Simulation summary

r2SCAN meta-GGA run on tetragonal PrBi2O4Br [P4/mmm] finished: density = 7.94 g/cm³, energy above competing phases = -65 meV/atom
r2SCAN+rVV10 run on monoclinic CdZn2Te3 [Cc], (010)-oriented surface finished: semilocal electron affinity = 3.85 eV, semilocal ionisation energy = 5.41 eV
DFT (PBEsol) run on tetragonal Y2BiO2 [I4/mmm] finished: density = 7.08 g/cm³, energy above competing phases = -80 meV/atom, states at Fermi level = 0.12 per eV per atom
r2SCAN meta-GGA run on Ti5Ir [Cmmm] finished: elongation of the equilibrium shape = 1.05, flatness of the equilibrium shape = 1.03, mean surface energy of the equilibrium shape = 2.06 J/m², formation energy of a 5 nm particle = -0.099 eV per atom, sphericity of the equilibrium shape = 0.96
the study of a defect in HSE06 (with r2SCAN+rVV10's lattice and size correction) run on orthorhombic SrSn2O3 [Pcca], Y_{Sn} defect finished: defect's donor level by HSE06, below the conduction-band bottom = 0.51 eV, defect's acceptor level by HSE06, above the valence-band top = 2.71 eV, defect's deepest level by HSE06, from the nearer band edge = 0.51 eV
r2SCAN meta-GGA run on cubic PtZnBi [F-43m], (100)-oriented surface finished: work function = 4.43 eV
r2SCAN meta-GGA run on orthorhombic LaMgNi2 [Pnma], (012)-oriented surface, NM calculation finished: surface energy = 0.98 J/m²
optB86b-vdW run on orthorhombic NbSe5 [Cmcm] finished: barrier to sliding = 4.16 meV/Å², barrier to sliding, at the harder gap if there are two = 4.16 meV/Å²
r2SCAN+rVV10 run on AgZn2InPo4 [I-42m] finished: volume = 33.8 Å³ per atom
HSE06 hybrid DFT run on monoclinic GaAl2N3 [Cm] finished: least vertical distance from the electrons' band to the next, near its edge, in HSE06, up to 5 eV = 1.66 eV
r2SCAN meta-GGA run on orthorhombic Cs2HfAs2O8 [Pnma] finished: formation energy = -2.10 eV per atom
r2SCAN meta-GGA run on orthorhombic Th2CoC [Cmcm], (010)-oriented surface, NM calculation finished: surface energy = 0.92 J/m²